{"compound": "2H-WSe₂", "system": "(P_Se + Hᵢ) complex, 2H polytype, at the measured lattice, charge 0, atom: Se with 3 W at 2.52 to 2.53 Å, 4.5 Å from the defect", "method": "PBEsol ΔSCF on r2SCAN geometries", "remark": "such values missed their lab check, which had only other elements", "core-level Se 3d binding-energy shift (relative to the perfect crystal) [eV]": -0.04}
{"compound": "diamond cubic Si", "system": "(Se_Si + Oᵢ) complex, charge 0, atom: Se with 4 Si at 2.43 to 2.62 Å and 1 O at 2.91 Å, part of the defect", "method": "HSE06 ΔSCF on r2SCAN geometries", "remark": "such values missed their lab check, which had only other elements; one k-point can split like atoms by about 0.3 eV; less sure, as charge may have moved towards the hole", "core-level Se 3d binding-energy shift (relative to Se on Si's site at charge 0) [eV]": -0.06}